When In2Ti2Ta2N3 (R-3m) is calculated with r²SCAN, the volume per atom is 13.6 A^3/atom.